| Compound | Symmetry | Functional | Result |
|---|---|---|---|
| monoclinic Fe3Ni4Ir | C2/m | DFT (r2SCAN) | states at Fermi level with spin-orbit coupling 0.56 per eV per atom; cohesive energy with spin-orbit coupling 4.91 eV/atom |
| cubic ScNiRuGa | F-43m | DFT (r2SCAN) | reflectance (450 nm) 45 %; reflectance (550 nm) 42 %; reflectance (633 nm) 48 %; reflectance (650 nm) 51 % |